DFT-PBEsol run on Cu2LiP2 (space group I4/mmm, tetragonal) finished: DOS within ~0.2 eV of E_F = 0.189 states/eV per atom, free-carrier plasma energy averaged over all directions = 4.869 eV, intraband plasma energy for polarisation parallel to the basal plane = 4.807 eV, Drude plasma frequency for light polarized along c = 4.992 eV, ρ × λ (directional average) = 17.10 10⁻¹⁶ Ω m², product of resistivity and electron mean free path in the ab plane = 17.47 10⁻¹⁶ Ω m²